DFT results

Formula, Symmetry, Case, Theory, Remark, Result
"Zr-doped Zn2SnO4 (P4122), 25% Zr_Sn, 3.1×10²¹ cm⁻³", -, "periodic array of neutral dopants, at the undoped r2SCAN lattice, site symmetry 2", r²SCAN, not checked against measurements, mean nearest-neighbour distance of zirconium 2.108 Å; min. NN distance of Zr 2.017 Å; longest bond length around Zr 2.202 Å; shift of Zr away from its nominal lattice site 0.11 Å; ⟨dNN⟩ of the replaced atom in the pure host 2.076 Å
the reaction CH3OH* → CH2OH* + H* on Ir(211) precovered with 1.6 acac per nm², -, "1.82 nm² cell, acac: acetylacetonate", harmonic transition-state theory on optB88-vdW//rev-vdW-DF2, "the same calculation in rev-vdW-DF2 missed its lab check on clean surfaces' barriers; the layer has a lower arrangement that the search missed; the layer rearranges into a higher form than its reference, and a lower one may exist; the search may have missed a lower arrangement of the layer", "log10 k_fwd (s⁻¹) at 200 °C 6.1; log10 k_fwd (s⁻¹) at 300 °C 7.1; log10 k_fwd (s⁻¹) at 400 °C 7.9; lg(k_rev/s⁻¹) at 300 °C, site-normalised, unit coverages 2.4"
w-AlN, -, "complex formed by a Ge-for-Al substitution and a Hf-for-Al substitution, charge +1, spin 1/2, about C1 symmetry, nucleus: N with 3 Al at 1.89 to 1.91 Å and 1 Ge at 1.92 Å, 1.92 Å from the atom with the most spin", PBEsol on HSE06 geometries, this charge is never the stable one, isotropic hyperfine parameter A_iso of ¹⁴N 41.0 MHz; ¹⁴N dipolar HFCC A_dip (A∥ = A_iso + 2A_dip) 3.33 MHz; CQ(¹⁴N) 1.70 MHz; local spin population from Voronoi analysis 0.084 electrons
heavily doped GaSb (F-43m) with 3.12% substitution of Sb by Sn ([Sn] = 5.5×10²⁰ cm⁻³), -, "non-SOC calculation, ordered array of charge-neutral dopants, undoped r2SCAN+rVV10 cell parameters", r²SCAN, not checked against measurements, "Fermi level position below the VBM in a rigid-band model of the undoped host with the same number of holes 0.254 eV; DOS at the Fermi level in the rigid-band approximation (undoped host, same hole density) 3.4e+21 per eV per cm³"
interstitial Ga near the a-Al2O3/a-InGaZn4O7 interface, -, "0.2 Å into the amorphous Al2O3 from interface 1, bonded to 4 O at charge +3, bonded to 3 O + 2 Zn at charge +1, Fermi level at the VBM of amorphous InGaZn4O7, against α-Ga", HISS, one site in one model; includes a wider rearrangement of the stack; the defect moves or rebonds away from this site; not converged with the cell's size; its depth differs with its charge; a hybrid's energy for a metal is a doubtful reference; not checked against measurements, formation energy of the defect with charge q = +3 -8.15 eV
bare W(110) substrate, -, "ordered monolayer of the carboxylic acid C12H24O2 (R-COOH → RCOO* + ½ H2, R = undecyl), 4.04 molecules/nm², 2 per cell", r2SCAN+rVV10 on rev-vdW-DF2 geometries, "this kind of calculation missed its lab check; such changes were mostly too negative; a carboxylate has bent over, and binds through its carbon too", ΔWF upon coating -1.66 eV
amorphous In-Ga oxide (In:Ga = 2:1), -, "O atom (bonded to 2 In and 1 Ga; 3.09 Å from the defect) at interstitial H (charge +1; as a hydroxyl; nearest metals Ga at 2.4 Å, In at 2.6 Å, Ga at 2.9 Å, In at 2.9 Å and In at 3.1 Å)", r²SCAN, such values missed their lab check; a learned potential made the glass, ¹⁷O C_Q 5.19 MHz; asymmetry parameter η of the electric field gradient tensor 0.33
"breaking by OH⁻ in the presence of N(CH3)4⁺, in water, of the Si-Si bond of an edge Si(OH)2-Si on a ten-atom silicon cage capped with H (a (100)-face cluster model of silicon)", -, "with 3 extra water molecules treated explicitly, 1 mol L⁻¹ preassembled etchant, via an associative pathway", ωB97M-V/C-PCM//B3LYP-D4, this method missed its lab check; the change with temperature is unreliable, log10 of the Eyring rate constant per bond (s⁻¹) at 80 °C and 1 M preassociated etchant 4.1
theta-Al2O3, -, "complex formed by a Si-for-Al substitution and a Si-for-Al substitution, lowest-energy configuration for each charge state", DD-r2SCAN, not checked against measurements, "lowest principal elastic dipole moment at charge 0 (positive sign: defect expands the lattice) -13.9 eV; intermediate principal elastic dipole component, charge 0 (sign convention: positive = expansive) -1.0 eV; largest principal value of the elastic dipole tensor in charge state 0 (positive for lattice expansion) 4.4 eV"
adjacent in-plane (P_Se)2 pair in free-standing monolayer 2H-WSe2, -, -, rev-vdW-DF2, not checked against measurements, formation energy when neutral (from black P and solid Se) 2.68 eV
HfZrO4, Pc, "Ag-for-Hf substitution, polar orthorhombic phase, Hf and Zr in alternate (001) planes, charge -2, spin 1/2, about C1 symmetry, nucleus: Ag with 5 O at 2.10 to 2.43 Å, part of the defect and with the most spin", PBEsol on HSE06 geometries, "transition-metal guests' couplings missed their lab check; the orbital term is left out, and may be large", Fermi contact term a for ¹⁰⁷Ag 59.5 MHz; axial component b of the ¹⁰⁷Ag hyperfine tensor (A∥ = A_iso + 2b) 30.1 MHz
amorphous InGaZnO4 (cooled at 3 K/ps), -, "O atom (bonded to 2 In and 1 Ga; 2.87 Å from the defect) at interstitial H (charge +1; as a hydroxyl; nearest metals Ga at 2.5 Å, In at 2.7 Å, Ga at 2.9 Å, In at 3.1 Å and Zn at 3.1 Å)", r²SCAN, "not checked against measurements; a learned potential made the glass; without the cell's charged background, about 0.2 eV higher per unit of positive charge; with the core hole its sign may differ", O 1s BE shift (initial state only) vs. mean O BE of the defect-free film 0.24 eV; initial-state chemical shift of the O 1s XPS binding energy from the same atom's defect-free value 0.17 eV
the reaction Si2Cl6* → SiCl2SiCl3* + Cl* on Ni-terminated δ-Ni2Si(100) (axes b < a < c) precovered with 1.9 PF3 per nm², -, 1.05 nm² cell, harmonic transition-state theory on RPBE//rev-vdW-DF2, "any barrier to entering the layer is left out; may be too fast, as any rise to the separated fragments isn't counted", "log10 of the probability of reaction per impinging gas molecule at 300 °C, provided the layer does not block it -18.8"
amorphous Ga-Zn-O with Ga:Zn = 5:1, -, "Ga atom (bonded to 4 O; 2.66 Å from the defect) at interstitial H (charge -1; as a hydroxyl; nearest metals Ga at 2.2 Å, Zn at 2.5 Å, Ga at 2.5 Å, Ga at 2.7 Å and Ga at 3.1 Å)", r²SCAN, "not checked against measurements; a learned potential made the glass; metals trap two of the electrons; includes a lasting rearrangement of the glass; without the cell's charged background, about 0.2 eV higher per unit of positive charge; with the core hole its sign may differ", Ga 1s BE shift (initial state only) vs. mean Ga BE of the defect-free film -0.17 eV; initial-state chemical shift of the Ga 1s XPS binding energy from the same atom's defect-free value -0.19 eV
α-cristobalite SiO2(101) surface with 4.9 single silanol groups per nm², -, "O atom (in C9H17N2O3Zr; bonded to C and O; accepting an H bond from O; one of 2 alike) of the adsorbed product of the step O-Zr(C5H5)(NMe2)2* + O3 → O-Zr(NMe2)2(C5H5O3)* (earlier: ZrCp(NMe2)3 binds at O-H and loses NMe2 as HNMe2), 0.61 nm⁻² coverage", r2SCAN+rVV10, the product may have lower forms, "O–C bond length 1.46 Å; bond length d(O-O) 1.47 Å; d(H···A) of the H-bond accepted from O 1.99 Å; height along the surface normal, measured from the adsorbate-free slab's topmost heavy atom 2.0 Å"
interstitial F in amorphous In-Zn-O with an In/Zn atomic ratio of 1/1, -, site-averaged, DD-PBE0 + transition-state theory with r2SCAN prefactors, "a learned potential made the glass; not checked against measurements; a lower hop is often missed; one hop doesn't show how mobile it is; leaves out hops that are too fast for the theory, which lowers the mean", "log10 ν for the lowest-barrier F move to another site, ν in s⁻¹, q = -1, at 100 °C -1.6; log10 ν for the lowest-barrier F move to another site, ν in s⁻¹, q = -1, at 250 °C 2.5; log10 ν for the lowest-barrier F move to another site, ν in s⁻¹, q = -1, at 400 °C 4.7"
CH3F(ads) on Rh(100), -, -, detailed balance with unit sticking on r2SCAN+rVV10//rev-vdW-DF2, the same calculation in rev-vdW-DF2 missed its lab check on binding energies, log10 k_des (s⁻¹) at 200 °C 10.8; log10 k_des (s⁻¹) at 300 °C 11.2; log10 k_des (s⁻¹) at 400 °C 11.6
all-amorphous Al2O3-on-In3GaZn2O8 stack, -, model's only O atom bonded to two Al and two Zn in the amorphous Al2O3 in a stack, PBEsol on HSE06 geometries, atoms' shifts narrowly missed their lab check; one small model of the interface, "O 1s binding energy shift in the initial-state approximation, relative to the average binding energy in the interior of the amorphous Al2O3 0.74 eV"
Pt on Ti's site in amorphous Ti42Si8N50, -, mean over sites, RPBE on r2SCAN geometries, not checked against measurements; a learned potential made the glass; some hops don't start from their lowest state; other atoms move most in some hops; some hops differ from the host atom's; only 2 sites gave a value; sites were chosen for an easy hop of the host's atom, "ΔEa vs Ti self-diffusion, vacancy hop (barrier difference − binding) 0.19 eV"
RuTi, Pm-3m, "Hf migration by the vacancy mechanism, starting from Hf on Ru's site and a vacancy of Ru, whose lowest pair has Hf moved to Ti's site, rich limits set by the pure elements or spontaneous vacancies, ignoring other compounds", PBEsol on r2SCAN geometries, the same calculation in r2SCAN missed its lab check; a structure wasn't relaxed in its final electronic state; may not be converged with the cell's size; an upper bound; diffusion in real samples may be far faster, Q with thermal equilibrium vacancies (Ru-rich limit) 6.45 eV; Q with thermal equilibrium vacancies (Ti-rich limit) 4.94 eV
cubic MgZn7Se8, F-43m, "Pt-for-Zn substitution, ordered alloy, Wyckoff position 4b, coordinated by 4 Se at an average distance of 2.47 Å", DD-RSH-CAM, -, most positive stable charge state 1 e
zincblende ZnSe, F-43m, "As-for-Zn substitution, charge +1, defect conc. 1E20 cm-3, w/o free-carrier scattering", r2SCAN + T-matrix and Boltzmann transport, this method missed its lab check on dopants that give free carriers, "average phonon-defect relaxation rate 1/τ at 0.5 THz, mass mismatch only 0.00039 ns⁻¹; average phonon-defect relaxation rate 1/τ at 1 THz, mass mismatch only 0.0094 ns⁻¹; average phonon-defect relaxation rate 1/τ at 1.5 THz, mass mismatch only 0.11 ns⁻¹; average phonon-defect relaxation rate 1/τ at 2 THz, mass mismatch only 0.86 ns⁻¹; average phonon-defect relaxation rate 1/τ at 3 THz, mass mismatch only 1.0 ns⁻¹"
CH3OH adsorbed on Ru(10-15) with an O precoverage of 8.9 nm⁻², -, 1.35 nm² of surface per periodic cell, rev-vdW-DF2, this method missed its lab check on clean surfaces; the search may have missed a lower arrangement of the layer, adsorption energy (negative values indicate binding) -1.11 eV; ΔΔE_ads vs. clean surface (positive = weaker binding) -0.09 eV
amorphous In-Ga-O with In:Ga = 1:1, -, "O atom (bonded to 1 In and 2 Ga; 3.97 Å from the defect) at interstitial H (charge -1; as H on metal; nearest metals In at 1.8 Å, In at 2.2 Å, In at 2.5 Å, Ga at 3.0 Å and Ga at 3.2 Å)", r²SCAN, such values missed their lab check; a learned potential made the glass; usually not the lowest form at this charge, ¹⁷O C_Q 4.12 MHz; asymmetry parameter η of the electric field gradient tensor 0.44